DFT results

(2×2)-O/Ru(0001) (0.25 ML, hcp hollow), W atom (bonded to 5 Cl, and to O of the surface) of intact adsorbed WCl5, surface coverage 0.99 nm⁻²; r2SCAN+rVV10; d_min(W–Cl) 2.30 Å; W-Cl bond length (max) 2.55 Å; r(W_ads–O_surf) 2.01 Å; perpendicular height above the outermost heavy atom of the adsorbate-free substrate 1.5 Å
adsorbate-free Al(111), W atom (in Cl4W; bonded to 4 Cl, and to 4 Al of the surface) of the adsorbed product of the step WCl5 → WCl4* + Cl*, surface coverage 0.91 nm⁻²; r2SCAN+rVV10 (remark: the product may have lower forms); d_min(W–Cl) 2.37 Å; W-Cl bond length (max) 2.45 Å; shortest adsorbate–surface W–Al distance 2.59 Å; W-Al bond length to surface (max) 2.95 Å; perpendicular height above the outermost heavy atom of the adsorbate-free substrate 2.1 Å